Q: What does DD-RSH-CAM give for H on S's site in 1T-HfS2 (P-3m1) (remark: this charge state isn't settled)?
A: The d_min(H–Hf), q = +1 is 2.26 Å, the H off-site displacement, q = +1 is 0.81 Å, the d_min(H–Hf), q = 0 is 2.26 Å and the H off-site displacement, q = 0 is 0.84 Å.

Task: estimate the DD-RSH-CAM result for a hydrogen-for-oxygen substitution in hafnon (hafnium silicate) (remark: this charge state isn't settled).
Answer: d_min(H–Hf), q = -2 1.85 Å, H off-site displacement, q = -2 1.08 Å, d_min(H–Si), q = -3 1.78 Å and H off-site displacement, q = -3 1.09 Å